Calculations on Si with 5% Ge, doped with 10^19.23 cm⁻³ B, grown at 700 °C with VASP (PBEsol) yield a log10 of the hole concentration in cm⁻³ of 19.23 and a chemical-potential supersaturation of 0.0232 eV.
With DFT-r2SCAN, we obtain for S4 Th3 Zr1 (Cmmm) a volume per atom of 22.0 A^3/atom.
Calculations on Al2 Se4 Sr1 (Cccm) with a fit to the RPA's screening (on r2SCAN's bands) yield a screening wave vector of 1.18 Å⁻¹.
With DFT-r2SCAN, we obtain for Mo1 O5 P1 (P4/n) a calculated E_g of 1.49 eV.
With our DFT code (PBEsol), we obtain for SiO2: α-quartz with 2 O and 2 H added, structure 67da8b an energy relative to the starting structure of -0.02 eV.
Calculations on Cd1 Ga1 S4 Tl1 (I4̄) with r2SCAN+rVV10 yield a total magnetic moment per atom of 0.00 μB/atom.
With DFT-PBE, we obtain for the (100) face of NaCl-type cerium monosulfide a work function φ of 2.34 eV. In experiments on CeS (phase not stated), the work function is 3.95 eV (1700 K, thermionic emission).
Calculations on Co1 Fe1 La1 Si2 (I4̄m2) with DFT-r2SCAN yield a volume per atom of 16.4 A^3/atom.
With DFT-PBE, we obtain for La1 Y1 (P6₃/mmc) a volume per atom of 34.4 A^3/atom.
With our DFT code (PBE), we obtain for Pd3Cu/Os(0001) at −2% strain, 180 °C a lowest energy of exchange with the subsurface layer of 1.46 eV, an energy change upon adsorption of CO of -1.47 eV, a frequency of the M–CO stretching mode for atop-bound CO of 429 cm^-1 and an atop CO C-O stretch of 2057 cm^-1.
With r2SCAN+rVV10, we obtain for the (101̄2) face of As2 Hg1 O6 (P3̄1m) an ionization energy of 7.62 eV.
Calculations on ThNBr (thorium nitride bromide) (P4/nmm) with DFT-HSE06 yield a calculated minimum direct energy gap of 3.86 eV.
Calculations on Gd2 Sb1 (I4/mmm) with r2SCAN+rVV10 yield an elongation of the Wulff polyhedron of 1.09, an equilibrium morphology flatness of 1, an area-weighted mean surface energy from the Wulff construction of 1.00 J/m², a formation energy of a 5 nm nanoparticle of -0.791 eV/atom, a particle sphericity from the Wulff construction of 0.94 and an area fraction of {001} facets in the Wulff shape of 14 %.
Calculations on D03 LaMg₃ with DFT-PBE yield a ΔE_f of -0.14 eV/atom. When it is measured, the formation enthalpy is -51.7 kJ/mol (DO3).
Calculations on Cs1 Mg1 P2 Pt5 (P4/mmm) with r2SCAN+rVV10 yield a ΔE_f of -0.73 eV/atom.
With r2SCAN+U, we obtain for K1 O6 Te1 V1 (P2₁/m) a ΔE_f of -1.77 eV/atom.